Computed values

r²SCAN+rVV10 with HSE06 band edges predicts that Er on Cd's site in Mg3CdTe4 [P-43m] (an ordered alloy, with chemical potentials relative to the elements of 0 eV for Er and 0 eV for Cd) (remark: the guest's 4f shell is frozen; not checked against measurements) has a formation energy (charge +1, Fermi level at VBM) of -2.94 eV, a formation energy (charge -1, Fermi level at VBM) of 2.80 eV and a defect formation energy at mid-gap of -1.57 eV.

r²SCAN with HSE06 band edges gives antimony incorporated on the magnesium sublattice (Sb_Mg) in Al2MgO4 spinel (optimal growth conditions for doping, Sb at 0 eV and Mg at -3.83 eV on a chemical-potential scale where the pure elements are 0) (remark: an unsure finite-size correction; not checked against measurements) a formation energy (charge +3, Fermi level at VBM) of -5.64 eV.

r²SCAN with HSE06 band edges predicts that La on Al's site in Al8SbAs7 [F-43m] (an ordered alloy, on the 16e site with 4 As neighbours at a mean 2.48 Å, in the growth that favours it most, with chemical potentials relative to the elements of -2.5 eV for La and 0 eV for Al) (remark: a lower state may be missing; not converged with the cell's size; not checked against measurements) has a formation energy (charge 0, Fermi level at VBM) of 2.31 eV and a defect formation energy at mid-gap of 2.31 eV.

r²SCAN with HSE06 band edges gives chlorine incorporated on the phosphorus sublattice (Cl_P) in zincblende BP [F-43m, No. 216] (optimal growth conditions for doping, Cl at -1.41 eV and P at -0.7 eV on a chemical-potential scale where the pure elements are 0) (remark: not checked against measurements) a formation energy (charge -1, Fermi level at VBM) of 7.96 eV.